Calculated properties

DFT-r2SCAN gives beta-Si₃N₄ (P63 starting geometry) (remark: doubtful: it includes the strain energy of another functional's geometry) an energy relative to the I-43d structure of -97.70 meV/atom.